DFT results

We ran r2SCAN on the (110) surface of Nb3P (I-4) and found that its surface energy is 2.1 J/m2.